First-principles data

TaV2MoO6 (R3) | PBEsol (remark: doubtful) | energy of formation: -2.18 eV per atom
manganese ruthenium germanide (Mn4RuGe) (Cmmm) | PBEsol (remark: doubtful) | energy of formation: -0.02 eV per atom